compound & space group & case & method & remark & isotropic HFCC of magnesium-25 [MHz] & b(²⁵Mg) = (A∥ − a)/2 [MHz] \\
\hline
MgO & Fm-3m & F on O's site next to F on O's site, charge +1, spin 1/2, about D2h symmetry, nucleus: Mg with 5 O at 2.04 to 2.10 Å and 1 F at 2.19 Å, 3.09 Å from the atom with the most spin, mean of 4 alike & DD-PBE0 on HSE06 geometries & this charge is never the stable one; the isotropic part lacks core polarization & -9.95 & -0.38 \\
zinc blende InP & F-43m & Mg_In–P_In center, charge 0, spin 1/2, about C1 symmetry, nucleus: Mg with 4 P at 2.50 to 2.64 Å, part of the defect, 4.78 Å from the atom with the most spin & PBEsol on HSE06 geometries & the isotropic part lacks core polarization & 0.27 & -0.02 \\
4H-SiC & - & Mg_Si–Mg_Si center, 4H polytype, charge -1, spin 3/2, on the hexagonal site of Si and the quasi-cubic site of Si, about C1 symmetry, nucleus: Mg with 4 C at 2.05 to 2.15 Å, part of the defect, 2.09 Å from the atom with the most spin & DFT-HSE06 & the isotropic part lacks core polarization & 3.33 & -0.97 \\
theta-Al2O3 & C2/m & Mg_Al–Si_Al center, charge -1, spin 1/2, on the Al site with 4 O at a mean 1.77 Å and the Al site with 6 O at a mean 1.93 Å, about C1 symmetry, nucleus: Mg with 6 O at 2.00 to 2.13 Å, part of the defect, 3.36 Å from the atom with the most spin & DFT-HSE06 & this charge is never the stable one; the isotropic part lacks core polarization & -0.08 & -0.05 \\
wurtzite AlN & P63mc & Ga on Al's site next to Mg on Al's site, charge 0, spin 1/2, about Cs symmetry, nucleus: Mg with 4 N at 1.99 to 2.24 Å, part of the defect, 2.24 Å from the atom with the most spin & PBEsol on HSE06 geometries & the isotropic part lacks core polarization & 3.63 & -1.10 \\
cubic diamond (C) & - & Al_C–Mg_C center, charge 0, spin 1/2, about Cs symmetry, nucleus: Mg with 9 C at 1.82 to 2.09 Å and 1 Al at 2.16 Å, part of the defect, 3.59 Å from the atom with the most spin & PBEsol on HSE06 geometries & the isotropic part lacks core polarization & 0.86 & -0.85 \\
β-Si3N4 & P63/m & C_Si–Mg_Si center, charge -1, spin 1/2, about C1 symmetry, nucleus: Mg with 4 N at 1.94 to 2.02 Å, part of the defect, 3.24 Å from the atom with the most spin & DD-PBE0 on HSE06 geometries & the isotropic part lacks core polarization & 1.20 & -0.11 \\
ordered Hf0.5Zr0.5O2 & Pc & Mg_Hf–W_Hf center, polar orthorhombic phase, Hf and Zr in alternate (001) planes, charge +1, spin 1/2, about C1 symmetry, nucleus: Mg with 6 O at 2.03 to 2.38 Å, part of the defect, 2.1 Å from the atom with the most spin & DFT-HSE06 & the isotropic part lacks core polarization & 2.88 & -0.25 \\
c-In2O3 & - & Mg_In–Mo_In center, charge +1, spin 1/2, on the In site with 6 O at a mean 2.18 Å and the In site with 6 O at a mean 2.19 Å, about C1 symmetry, nucleus: Mg with 5 O at 2.04 to 2.18 Å, part of the defect, 3.45 Å from the atom with the most spin & DFT-HSE06 & the isotropic part lacks core polarization & -0.47 & -0.12 \\
diamond cubic Si & Fd-3m & interstitial Mg, charge +1, spin 1/2, about Td symmetry, nucleus: Mg with 10 Si at 2.50 to 2.78 Å, part of the defect and with the most spin & DD-PBE0 on HSE06 geometries & probably depends on the cell's size; sensitive to the k-mesh; the isotropic part lacks core polarization & -91.7 & 0.00 \\
wurtzite GaN & P63mc & Li on Ga's site next to Mg on Ga's site, charge -1, spin 1, about Cs symmetry, nucleus: Mg with 4 N at 2.02 to 2.05 Å, part of the defect, 2.04 Å from the atom with the most spin & DD-PBE0 on HSE06 geometries & the isotropic part lacks core polarization & 1.72 & -0.37 \\